Computed values

An O atom (bonded to 2 In, 1 Ga and 1 Zn; 3.49 Å from the defect) at an O vacancy (charge 0; the missing O was bonded to 1 Ga and 3 Zn; nearest metals Ga at 1.6 Å, Zn at 1.8 Å, Zn at 1.8 Å, Zn at 3.1 Å and Ga at 3.4 Å) in amorphous InGaZnO4 quenched at 3 K/ps was studied in LAK on r2SCAN geometries (remark: such values missed their lab check; a learned potential made the glass; the sign means little, as η is near 1), where its ¹⁷O quadrupolar coupling constant C_Q equals 2.14 MHz.